Ba2AuS2Br (R-3m) by DFT-r2SCAN => average volume per atom 37.9 Å³ per atom